Formula & Symmetry & Theory & Remark & Surface band gap (semilocal DFT) [eV] \\
\hline
triclinic TeSe3O & No. 1 & a search for surface states (r²SCAN+rVV10) & a learned potential puts a cut that couldn't be used 0.14 J/m² lower & 0.78 \\